First-principles data

Task: estimate the r2SCAN on r2SCAN+rVV10 geometries result for a slab model of the orthorhombic Pca21 ZrO2 (100) surface (free-standing, 6 cation layers) (c-axis polarization, (1×2) surface cell, unpassivated, 1 Ce on Zr sites in a 51 Å² cell, dopants in the second cation layer) (remark: not checked against measurements).
Answer: solution energy (taking up fluorite CeO2 and giving off monoclinic ZrO2) 0.525 eV per Ce and change on doping in the vacuum-level step (face near the dopants minus far face) -0.06 eV